Computed values

formula & symmetry & measured & method & energy of formation [eV per atom] \\
\hline
SiP & P63/mmc & SiP (Cmc21): formation enthalpy = -62 kJ/mol (298 K, relative to white phosphorus) & hybrid DFT (HSE06) & -0.18 \\
In2SeS2 & R-3m, #166 & - & r²SCAN+rVV10 & -0.71 \\